| Crystal | Case | Theory | Remark | Segregation energy from its most stable site in bulk Ru (negative if bound) [eV] |
|---|---|---|---|---|
| S guest atom in an interstitial hole of the asymmetric 70° (10 -6 -4 1)/(8 -6 -2 -9) grain boundary of A3 (hcp) Ru | position 25 in the MLIP stability order of 76 sites (most stable = 1), coverage of 0.99 solute atoms per nm² | r²SCAN | not checked against measurements | -1.95 |